crystal & case & functional & remark & result \\
\hline
α-cristobalite SiO2(101) at a hydroxyl coverage of 4.9 nm⁻² (one OH per silanol Si) & reaction O-InMe(dmp)* + NH3 → O-In(NH2)(dmp)* + CH4 (co-reactant's ligand exchange; following O-H* + InMe2(dmp) → O-InMe(dmp)* + CH4; the grafted In is bonded to one O of the surface; dmp = 3-dimethylaminopropyl), 1.63 nm² cell & HSE06-D3(BJ)//r²SCAN+rVV10 with a ωB97M-V cluster correction & r2SCAN+rVV10 missed its lab check on barriers; a higher saddle may lie on the way & activation energy E_a measured from the adsorbed state 1.41 eV; relative energy of the TS (separated reactants = 0) 0.76 eV \\
H/Ge(111) at a coverage of one H on every top-layer Ge atom & etch step (*Ge)SiH3 + HF(g) + H2O(g) → *GeH + H2O(g) + SiH3F(g) (HF breaking the last Si-Ge back bond, with H2O as the proton's relay), 1.25 nm² cell & r²SCAN+rVV10 & this method missed its lab check on barriers & E_a (from the adsorbed state) 0.97 eV; relative TS energy (separated reactants = 0) 0.24 eV; backward activation energy E_a,b (adsorbed products as reference) 1.49 eV \\
Si(110):F with one F per top Si & etch step (*Si)SiF3 + Cl(g) → *Si• + SiClF3(g) (Cl• breaking the last Si-Si back bond; once the site has reacted with 2 F2), 1.25 nm² cell & HSE06-D3(BJ)//r²SCAN+rVV10 with a CCSD(T) cluster correction & this method missed its lab check on barriers; a barrierless path may exist; semilocal DFT tends to lower or remove radicals' barriers & E_a from the adsorbed state 0.55 eV \\